Simulation summary

Fe1 Ni1 Pt1, (100)-oriented slab, slab thickness of about 8 Å, indexed in the ordered cell, Fe atoms nearest the surface replaced with Pd by DFT-r2SCAN → computed E_g 0.00 eV
tetragonal BaO2 (I4/mmm), (100) surface, 9.4 Å film by DFT-r2SCAN → ionization potential 3.41 eV
serrabrancaite (H₂MnPO₅), oxygen-site sulfur (next to 1 P), on 1 of 20 sublattice sites by DFT-r2SCAN (remark: not the ground state) → total magnetization of the cell 16 μ_B, maximum site-projected spin moment 3.520 μ_B
orthorhombic Al4 Fe1 La1 (Pmma, orthorhombic) by TM → near-Fermi-level density of states (DOS, window half-width ≈ 0.4 eV) 0.612 states/eV per atom
In3Ga2Te3Se2 (I4/mmm) by DFT (LDA) → near-Fermi-level density of states (DOS, window half-width ≈ 0.2 eV) 0.399 states/eV per atom
tetragonal Al3 Ni1 Pt1 Rh1 (I4/mmm, tetragonal) by DFT-PBEsol → heat of formation -0.90 eV per atom
orthorhombic Ge1 Sn3 Te4 (Amm2, orthorhombic) by vdW-DF → mixing enthalpy with respect to I4/mmm GeTe and I4/mmm SnTe 10.50 meV atom⁻¹
Sn5CGe4 (I-4) by DFT-PBEsol → mean atomic volume 25.4 Å³ per atom